{"formula": "BiNa5F8", "sg": "C2/m, monoclinic", "case": "in the unit cell of Ag5BiF8", "xc": "PBEsol", "lowest zone-center optical phonon frequency (negative if imaginary) [cm-1]": -32.88, "⟨ε∞⟩": 2.077, "n∞ (orientational average)": 1.441}
{"formula": "titanium monosulphide (TiS)", "sg": "P63/mmc, hexagonal", "case": "biaxial ε∥ = -0.8%, (10-10) plane", "xc": "HSE06", "lowest zone-center optical phonon frequency (negative if imaginary) [cm-1]": 261.0}
{"formula": "AlIn2SbAs2", "sg": "Cm, monoclinic", "xc": "r2SCAN", "lowest zone-center optical phonon frequency (negative if imaginary) [cm-1]": 49.82}
{"formula": "δ′-NbN", "sg": "P63/mmc", "xc": "HSE06", "lowest zone-center optical phonon frequency (negative if imaginary) [cm-1]": 185.1}
{"formula": "β-gallium sesquioxide", "xc": "r2SCAN", "lowest zone-center optical phonon frequency (negative if imaginary) [cm-1]": 111.3, "isotropic average of the lattice thermal conductivity tensor at 300 K [W/(m·K)]": 17.57, "average κL at 300 K (isotopically pure) [W/(m·K)]": 17.74, "experimental value": "thermal conductivity 21 W/(m K) (β)"}
{"formula": "Cu3AsS4", "sg": "P-43m, cubic", "case": "under biaxial strain of +2.4% in the (001) plane, other dimensions fixed", "xc": "HSE06", "lowest zone-center optical phonon frequency (negative if imaginary) [cm-1]": 64.42}
{"formula": "BiTeF", "sg": "P63mc, hexagonal", "xc": "PBEsol", "lowest zone-center optical phonon frequency (negative if imaginary) [cm-1]": 11.73, "⟨ε∞⟩": 9.520, "n∞ (orientational average)": 3.086}
{"formula": "Ag3LiY2Ba2", "sg": "I4mm, tetragonal", "case": "uniaxial strain ε = -1.5% along [001]", "xc": "r2SCAN", "lowest zone-center optical phonon frequency (negative if imaginary) [cm-1]": 45.98}
{"formula": "Au3Pt2", "sg": "R-3m, rhombohedral", "xc": "PBEsol", "lowest zone-center optical phonon frequency (negative if imaginary) [cm-1]": 32.99}
{"formula": "TaF4", "sg": "I4/mmm", "xc": "LDA", "lowest zone-center optical phonon frequency (negative if imaginary) [cm-1]": 115.4}
{"formula": "NbSe2Cl2", "sg": "C2/m, monoclinic", "xc": "optB88-vdW", "lowest zone-center optical phonon frequency (negative if imaginary) [cm-1]": 69.06}
{"formula": "CuSrO2", "sg": "Cmcm, orthorhombic", "case": "under 2.5 GPa pressure", "xc": "r2SCAN", "lowest zone-center optical phonon frequency (negative if imaginary) [cm-1]": 79.84}